At the r²SCAN level, KBiPb (space group Imma) (remark: doubtful: the k-mesh, or the interpolation on it, may be too coarse) shows an electronic DOS in a window of about ±0.4 eV centered on the Fermi energy of 0.361 states/eV per atom.

According to GGA-PBE, a Nb dopant on a Zr site in hexagonal Zr3Ti2Si3 (space group #193) (site fraction 1/12) has a substitution energy of 0.55 eV.